{"compound": "AuAl", "space_group": "P21/m", "method": "PBEsol + Boltzmann transport", "remark": "the same calculation in r2SCAN missed its lab check", "electron–phonon-limited resistivity ρxx(373 K) along a [uOhm cm]": 20.2, "phonon-limited resistivity at 373 K, yy component, along b [uOhm cm]": 16.6, "electron–phonon-limited resistivity ρzz(373 K) [uOhm cm]": 9.23, "phonon-limited resistivity at 373 K, xz component [uOhm cm]": 1.34, "phonon-limited electrical resistivity at 373 K, averaged over directions [uOhm cm]": 13.7}
{"compound": "tetragonal CaPd₂P₂", "space_group": "I4/mmm, No. 139", "method": "r2SCAN + Boltzmann transport", "remark": "this method missed its lab check", "phonon-limited electrical resistivity along a at 373 K [uOhm cm]": 40.0, "ρph along the c axis at 373 K [uOhm cm]": 15.1, "phonon-limited electrical resistivity at 373 K, averaged over directions [uOhm cm]": 25.8}
{"compound": "tetragonal YC₂", "method": "r2SCAN + spin-orbit coupling + Boltzmann transport", "remark": "the same calculation in r2SCAN missed its lab check", "phonon-limited electrical resistivity along a at 373 K [uOhm cm]": 24.0, "ρph along the c axis at 373 K [uOhm cm]": 12.9, "phonon-limited electrical resistivity at 373 K, averaged over directions [uOhm cm]": 18.7}
{"compound": "tetragonal TaNi₃", "method": "r2SCAN + Boltzmann transport", "remark": "this method missed its lab check", "phonon-limited electrical resistivity along a at 373 K [uOhm cm]": 11.3, "ρph along the c axis at 373 K [uOhm cm]": 14.9, "phonon-limited electrical resistivity at 373 K, averaged over directions [uOhm cm]": 12.3}
{"compound": "C49-TiSi₂", "method": "RPBE + Boltzmann transport", "remark": "the same calculation in r2SCAN missed its lab check", "phonon-limited electrical resistivity along a at 373 K [uOhm cm]": 20.2, "electrical resistivity due to phonon scattering at 373 K, current along b [uOhm cm]": 52.0, "ρph along the c axis at 373 K [uOhm cm]": 19.3, "phonon-limited electrical resistivity at 373 K, averaged over directions [uOhm cm]": 24.9}
{"compound": "Al3Ni", "space_group": "Pnma", "method": "r2SCAN + Boltzmann transport", "remark": "this method missed its lab check", "phonon-limited electrical resistivity along a at 373 K [uOhm cm]": 18.8, "electrical resistivity due to phonon scattering at 373 K, current along b [uOhm cm]": 15.8, "ρph along the c axis at 373 K [uOhm cm]": 19.2, "phonon-limited electrical resistivity at 373 K, averaged over directions [uOhm cm]": 17.8}
{"compound": "orthorhombic LaPd", "space_group": "Cmcm, No. 63", "method": "r2SCAN + Boltzmann transport", "remark": "this method missed its lab check", "phonon-limited electrical resistivity along a at 373 K [uOhm cm]": 30.0, "electrical resistivity due to phonon scattering at 373 K, current along b [uOhm cm]": 38.7, "ρph along the c axis at 373 K [uOhm cm]": 22.0, "phonon-limited electrical resistivity at 373 K, averaged over directions [uOhm cm]": 28.7}
{"compound": "tetragonal CaCo₂Si₂", "space_group": "I4/mmm, No. 139", "method": "PBEsol + Boltzmann transport", "remark": "the same calculation in r2SCAN missed its lab check", "phonon-limited electrical resistivity along a at 373 K [uOhm cm]": 18.4, "ρph along the c axis at 373 K [uOhm cm]": 11.4, "phonon-limited electrical resistivity at 373 K, averaged over directions [uOhm cm]": 15.2}
{"compound": "Cu2Cd Laves phase", "space_group": "P63/mmc", "method": "r2SCAN + Boltzmann transport", "remark": "this method missed its lab check", "phonon-limited electrical resistivity along a at 373 K [uOhm cm]": 8.05, "ρph along the c axis at 373 K [uOhm cm]": 10.5, "phonon-limited electrical resistivity at 373 K, averaged over directions [uOhm cm]": 8.73}
{"compound": "tetragonal Pt₂CdZn", "space_group": "P4/mmm, No. 123", "method": "r2SCAN + spin-orbit coupling + Boltzmann transport", "remark": "the same calculation in r2SCAN missed its lab check", "phonon-limited electrical resistivity along a at 373 K [uOhm cm]": 5.54, "ρph along the c axis at 373 K [uOhm cm]": 4.01, "phonon-limited electrical resistivity at 373 K, averaged over directions [uOhm cm]": 4.91}
{"compound": "hexagonal WC", "space_group": "P-6m2", "method": "r2SCAN + Boltzmann transport", "remark": "this method missed its lab check", "phonon-limited electrical resistivity along a at 373 K [uOhm cm]": 18.4, "ρph along the c axis at 373 K [uOhm cm]": 18.2, "phonon-limited electrical resistivity at 373 K, averaged over directions [uOhm cm]": 18.3}
{"compound": "Ca2MgPt2", "space_group": "Immm", "method": "RPBE + Boltzmann transport", "remark": "the same calculation in r2SCAN missed its lab check", "phonon-limited electrical resistivity along a at 373 K [uOhm cm]": 10.4, "electrical resistivity due to phonon scattering at 373 K, current along b [uOhm cm]": 9.92, "ρph along the c axis at 373 K [uOhm cm]": 15.4, "phonon-limited electrical resistivity at 373 K, averaged over directions [uOhm cm]": 11.5}
{"compound": "S phase (Al₂CuMg)", "method": "RPBE + Boltzmann transport", "remark": "the same calculation in r2SCAN missed its lab check", "phonon-limited electrical resistivity along a at 373 K [uOhm cm]": 7.77, "electrical resistivity due to phonon scattering at 373 K, current along b [uOhm cm]": 12.0, "ρph along the c axis at 373 K [uOhm cm]": 7.21, "phonon-limited electrical resistivity at 373 K, averaged over directions [uOhm cm]": 8.55}
{"compound": "orthorhombic YPd", "space_group": "Cmcm, No. 63", "method": "r2SCAN + spin-orbit coupling + Boltzmann transport", "remark": "the same calculation in r2SCAN missed its lab check", "phonon-limited electrical resistivity along a at 373 K [uOhm cm]": 19.8, "electrical resistivity due to phonon scattering at 373 K, current along b [uOhm cm]": 34.7, "ρph along the c axis at 373 K [uOhm cm]": 14.1, "phonon-limited electrical resistivity at 373 K, averaged over directions [uOhm cm]": 20.0}
{"compound": "Hf₂PbC MAX phase", "method": "r2SCAN + Boltzmann transport", "remark": "this method missed its lab check", "phonon-limited electrical resistivity along a at 373 K [uOhm cm]": 16.1, "ρph along the c axis at 373 K [uOhm cm]": 66.6, "phonon-limited electrical resistivity at 373 K, averaged over directions [uOhm cm]": 21.6}
{"compound": "rhombohedral Al₅Mo", "space_group": "R-3c, No. 167", "method": "r2SCAN + Boltzmann transport", "remark": "this method missed its lab check", "phonon-limited electrical resistivity along a at 373 K [uOhm cm]": 26.2, "ρph along the c axis at 373 K [uOhm cm]": 26.1, "phonon-limited electrical resistivity at 373 K, averaged over directions [uOhm cm]": 26.2}